DFT results

Ir2VTa (P4/mmm, #123), P4/mmm chemical order, 100% hetero-pairs; SevenNet-l3i5 (machine-learned potential); energy relative to the P4/mmm order with 0% unlike pairs -56.39 meV/atom